compound & space group & system & method & remark & substitutional energy [eV] \\
\hline
TaTiO4 & Cmm2 & substitutional Zr on the Ti site (site 2 of 3), 1 out of 6 & PBEsol & - & -0.43 \\
Zn4Mg4S5Se3 & P3m1 & substitutional Cu on the Zn site (site 4 of 4), 1 out of 12 & vdW-DF2 & doubtful: it includes the strain energy of another functional's geometry & 1.51 \\